Simulation summary

A Mg_i center in 4H-silicon carbide (4H phase, defects with charge +2, ignoring phonon scattering by free carriers, mean over crystal directions) was studied in HSE06 (partly with r2SCAN force constants) + T-matrix and Boltzmann transport (remark: the same calculation in r2SCAN missed its lab check on dopants that give free carriers; the defect's scattering is probably a little low; from a small supercell, whose images affect the defect strongly), where its defect density required to reduce the lattice thermal conductivity by 10% at 300 K equals 1e+19 per cm³ and its defect density required to reduce the lattice thermal conductivity by 50% at 300 K equals 2.2e+20 per cm³.

An In_Al center in zinc-blende aluminum phosphide (F-43m, no. 216) (zero net charge) was studied in HSE06 (partly with r2SCAN force constants) + T-matrix and Boltzmann transport (remark: the same calculation in r2SCAN missed its lab check), where its defect density required to reduce the lattice thermal conductivity by 10% at 300 K equals 2.5e+18 per cm³ and its defect density required to reduce the lattice thermal conductivity by 50% at 300 K equals 7.3e+19 per cm³.

A Ni_i center in zinc-blende boron phosphide (F-43m, no. 216) (zero net charge) was studied in PBEsol (partly with r2SCAN force constants) + T-matrix and Boltzmann transport (remark: the same calculation in r2SCAN missed its lab check), where its defect density required to reduce the lattice thermal conductivity by 10% at 300 K equals 3e+18 per cm³ and its defect density required to reduce the lattice thermal conductivity by 50% at 300 K equals 6.4e+19 per cm³.

A Fe_In center in zinc-blende indium arsenide (F-43m, no. 216) (charge q = 0, 2S = 5) was studied in HSE06 (partly with r2SCAN force constants) + T-matrix and Boltzmann transport (remark: the same calculation in r2SCAN missed its lab check; leaves out scattering by the defect's spin or reorientation), where its defect density required to reduce the lattice thermal conductivity by 10% at 300 K equals 3.1e+19 per cm³ and its defect density required to reduce the lattice thermal conductivity by 50% at 300 K equals 4.5e+20 per cm³.

Within HSE06 (partly with r2SCAN force constants) + T-matrix and Boltzmann transport, Ta on B's site in BN (F-43m) (neutral, 2 unpaired electrons) (remark: the same calculation in r2SCAN missed its lab check; leaves out scattering by the defect's spin or reorientation; the force constants are rough) is found to have a defect density required to reduce the lattice thermal conductivity by 10% at 300 K of 2.2e+18 per cm³ and a defect density required to reduce the lattice thermal conductivity by 50% at 300 K of 4.1e+19 per cm³.

Within r2SCAN + T-matrix and Boltzmann transport, a Cu_C center in cubic diamond (carbon) (charge state -1, 2 unpaired electrons, free-carrier scattering neglected) (remark: this method missed its lab check on dopants that give free carriers; leaves out scattering by the defect's spin or reorientation; rough, as its spin state depends on the k-points) is found to have a defect density required to reduce the lattice thermal conductivity by 10% at 300 K of 7.9e+17 per cm³ and a defect density required to reduce the lattice thermal conductivity by 50% at 300 K of 1.3e+19 per cm³.

Within r2SCAN + T-matrix and Boltzmann transport, an As_Ga center in alpha-gallium(III) oxide (charge state +2, free-carrier scattering neglected, directionally averaged) (remark: this method missed its lab check on dopants that give free carriers; the defect's scattering is probably a little low) is found to have a defect density required to reduce the lattice thermal conductivity by 10% at 300 K of 1.9e+20 per cm³.

Within HSE06 (partly with r2SCAN force constants) + T-matrix and Boltzmann transport, interstitial Li in monoclinic HfO2 (P21/c) (charge +1, no free-carrier scattering, averaged over directions) (remark: the same calculation in r2SCAN missed its lab check on dopants that give free carriers; the defect's scattering is probably a little low; the host's anharmonic force constants fit less well than usual; rough, as an atom is too loosely held to be harmonic) is found to have a defect density required to reduce the lattice thermal conductivity by 10% at 300 K of 1.1e+20 per cm³.

A P_i center in rock-salt magnesium oxide (defects of charge +3, ignoring scattering from mobile carriers) was studied in HSE06 (partly with r2SCAN force constants) + T-matrix and Boltzmann transport (remark: the same calculation in r2SCAN missed its lab check on dopants that give free carriers; the defect's scattering is probably a little low), where its defect density required to reduce the lattice thermal conductivity by 10% at 300 K equals 1.1e+19 per cm³ and its defect density required to reduce the lattice thermal conductivity by 50% at 300 K equals 1.4e+20 per cm³.

Within r2SCAN + T-matrix and Boltzmann transport, an As_Zn center in wurtzite zinc oxide (charge state +1, free-carrier scattering neglected, directionally averaged) (remark: this method missed its lab check on dopants that give free carriers; the defect's scattering is probably a little low) is found to have a defect density required to reduce the lattice thermal conductivity by 10% at 300 K of 7.7e+18 per cm³ and a defect density required to reduce the lattice thermal conductivity by 50% at 300 K of 1.1e+20 per cm³.

Within PBEsol (partly with r2SCAN force constants) + T-matrix and Boltzmann transport, interstitial F in bixbyite In2O3 (Ia-3) (charge -1, no free-carrier scattering) (remark: the same calculation in r2SCAN missed its lab check on dopants that give free carriers; the defect's scattering is probably a little low) is found to have a defect density required to reduce the lattice thermal conductivity by 10% at 300 K of 1.8e+20 per cm³.

Within PBEsol (partly with r2SCAN force constants) + T-matrix and Boltzmann transport, Mo on In's site in zinc-blende InP (F-43m) (charge +1, 2 unpaired electrons, no free-carrier scattering) (remark: the same calculation in r2SCAN missed its lab check on dopants that give free carriers; the defect's scattering is probably a little low; leaves out scattering by the defect's spin or reorientation) is found to have a defect density required to reduce the lattice thermal conductivity by 10% at 300 K of 8.1e+18 per cm³ and a defect density required to reduce the lattice thermal conductivity by 50% at 300 K of 1.3e+20 per cm³.

Within r2SCAN + T-matrix and Boltzmann transport, a Ta_Si center in diamond cubic silicon (Fd-3m, no. 227) (charge state -1, 2 unpaired electrons, free-carrier scattering neglected) (remark: this method missed its lab check on dopants that give free carriers; leaves out scattering by the defect's spin or reorientation) is found to have a defect density required to reduce the lattice thermal conductivity by 10% at 300 K of 1.5e+18 per cm³ and a defect density required to reduce the lattice thermal conductivity by 50% at 300 K of 3.5e+19 per cm³.

Within HSE06 (partly with r2SCAN force constants) + T-matrix and Boltzmann transport, a Ti_Ga center in cubic gallium phosphide (defects of charge +1, ignoring scattering from mobile carriers) (remark: the same calculation in r2SCAN missed its lab check on dopants that give free carriers; the defect's scattering is probably a little low; from a small supercell, whose images affect the defect strongly) is found to have a defect density required to reduce the lattice thermal conductivity by 10% at 300 K of 5.8e+18 per cm³ and a defect density required to reduce the lattice thermal conductivity by 50% at 300 K of 7.9e+19 per cm³.

A Mo_Ge center in alpha-germanium (charge q = 0, 2S = 2) was studied in PBEsol (partly with r2SCAN force constants) + T-matrix and Boltzmann transport (remark: the same calculation in r2SCAN missed its lab check; leaves out scattering by the defect's spin or reorientation; from a small supercell, whose images affect the defect strongly; the host's gap nearly or wholly closes in this functional), where its defect density required to reduce the lattice thermal conductivity by 10% at 300 K equals 9.9e+18 per cm³ and its defect density required to reduce the lattice thermal conductivity by 50% at 300 K equals 2.2e+20 per cm³.

A Li_Ga center in zinc-blende gallium arsenide (F-43m, no. 216) (defects of charge -2, ignoring scattering from mobile carriers) was studied in PBEsol (partly with r2SCAN force constants) + T-matrix and Boltzmann transport (remark: the same calculation in r2SCAN missed its lab check on dopants that give free carriers; the defect's scattering is probably a little low; the change in the bonds probably reaches beyond the atoms calculated; from a small supercell, whose images affect the defect strongly), where its defect density required to reduce the lattice thermal conductivity by 10% at 300 K equals 8.4e+18 per cm³ and its defect density required to reduce the lattice thermal conductivity by 50% at 300 K equals 1.3e+20 per cm³.

A Fe_Si center in β-silicon nitride (defects with charge -2 and 4 unpaired electrons, no phonon scattering by free carriers, mean over crystal directions) was studied in PBEsol (partly with r2SCAN force constants) + T-matrix and Boltzmann transport (remark: the same calculation in r2SCAN missed its lab check on dopants that give free carriers; the defect's scattering is probably a little low; leaves out scattering by the defect's spin or reorientation; may not be converged in the phonon mesh; this method makes the pure crystal's conductivity far too high; a defect's relative effect may be much too large; sensitive to a small gap between the defect's levels), where its defect density required to reduce the lattice thermal conductivity by 10% at 300 K equals 2.9e+18 per cm³ and its defect density required to reduce the lattice thermal conductivity by 50% at 300 K equals 4.3e+19 per cm³.

An Er_Al center in alpha-aluminum oxide (R-3c, no. 167) (charge state 0, orientational average) was studied in r2SCAN + T-matrix and Boltzmann transport (remark: this method missed its lab check; may not be converged in the phonon mesh), where its defect density required to reduce the lattice thermal conductivity by 10% at 300 K equals 1.3e+19 per cm³ and its defect density required to reduce the lattice thermal conductivity by 50% at 300 K equals 2.5e+20 per cm³.

Within r2SCAN + T-matrix and Boltzmann transport, a Co_Ga center in alpha-gallium nitride (defects with charge -1 and 3 unpaired electrons, no phonon scattering by free carriers, mean over crystal directions) (remark: this method missed its lab check on dopants that give free carriers; the defect's scattering is probably a little low; leaves out scattering by the defect's spin or reorientation) is found to have a defect density required to reduce the lattice thermal conductivity by 10% at 300 K of 3.7e+19 per cm³ and a defect density required to reduce the lattice thermal conductivity by 50% at 300 K of 5.5e+20 per cm³.

A B_Ga center in zinc-blende gallium antimonide (zero net charge) was studied in PBEsol (partly with r2SCAN force constants) + T-matrix and Boltzmann transport (remark: the same calculation in r2SCAN missed its lab check; the host's gap nearly or wholly closes in this functional), where its defect density required to reduce the lattice thermal conductivity by 10% at 300 K equals 2e+19 per cm³ and its defect density required to reduce the lattice thermal conductivity by 50% at 300 K equals 3.2e+20 per cm³.

The B vacancy in cubic boron arsenide (defects of charge -3, ignoring scattering from mobile carriers) was studied in HSE06 (partly with r2SCAN force constants) + T-matrix and Boltzmann transport (remark: the same calculation in r2SCAN missed its lab check on dopants that give free carriers; from a small supercell, whose images affect the defect strongly; a lower structure may have been missed; this charge state may not be the stable one), where its defect density required to reduce the lattice thermal conductivity by 10% at 300 K equals 2.8e+17 per cm³ and its defect density required to reduce the lattice thermal conductivity by 50% at 300 K equals 2.9e+18 per cm³.

Within r2SCAN + T-matrix and Boltzmann transport, an O_i center in wurtzite aluminum nitride (P6_3mc, no. 186) (spin-1/2 defect with q = +1, phonon-electron scattering omitted, mean over crystal directions) (remark: this method missed its lab check on dopants that give free carriers; the defect's scattering is probably a little low; leaves out scattering by the defect's spin or reorientation) is found to have a defect density required to reduce the lattice thermal conductivity by 10% at 300 K of 7.3e+18 per cm³ and a defect density required to reduce the lattice thermal conductivity by 50% at 300 K of 1.3e+20 per cm³.

Within PBEsol (partly with r2SCAN force constants) + T-matrix and Boltzmann transport, a Ta_Al center in B3 aluminum arsenide (charge q = 0, 2S = 2) (remark: the same calculation in r2SCAN missed its lab check; leaves out scattering by the defect's spin or reorientation) is found to have a defect density required to reduce the lattice thermal conductivity by 10% at 300 K of 1.7e+18 per cm³ and a defect density required to reduce the lattice thermal conductivity by 50% at 300 K of 4e+19 per cm³.

Within r2SCAN + T-matrix and Boltzmann transport, a Sn_Si center in zinc-blende GeSi (F-43m, no. 216) (ordered host, defect in charge state 0) (remark: this method missed its lab check; the real, disordered material conducts heat much less well) is found to have a defect density required to reduce the lattice thermal conductivity by 10% at 300 K of 2.4e+18 per cm³ and a defect density required to reduce the lattice thermal conductivity by 50% at 300 K of 5.4e+19 per cm³.